First-principles data

According to LDA, Ba2SrIrS6 (Fm-3m) (remark: doubtful: a missing or small moment may come from starting with too little spin, or none) has a density of states within about 0.2 eV of the Fermi level of 1.324 states/eV per atom.